DFT results

TASK predicts that an O vacancy near the interface of Al2O3 on Ge(001) (1.4 Å into the amorphous Al2O3 from interface 1, the upper (001) face of Ge against Al2O3, at a site bonded to 1 Al + 1 Ge) (remark: one site in one model; a metastable level in HSE06; includes a wider rearrangement of the stack; the carrier is trapped on other atoms nearby; not converged with the cell's size; a lower structure may be missing; the same calculation in HSE06 missed its lab check) has an E(+2/+1) − E_V, with E_V of Ge of 0.29 eV. HISS predicts that a threefold-coordinated Ge atom with three Ge neighbors close to the interface of Ge(001) with nitrided GeO₂ (0.9 Å deep in Ge, measured from interface 1) (remark: one site in one model; the same calculation in HSE06 failed its lab check on Si and SiC) has an E(0/-1) − E_V, with E_V of Ge of 0.27 eV.